DFT results

Within rev-vdW-DF2, CH3OH(a) → CH3(a) + OH(a) on oxygen-precovered iridium (111) at 9.7 O nm⁻² (lateral cell area: 1.03 nm²) (remark: not checked against measurements; the layer rearranges into a higher form than its reference, and a lower one may exist; the search may have missed a lower arrangement of the layer) is found to have an energy change of the surface reaction, each species adsorbed on its own of 0.69 eV.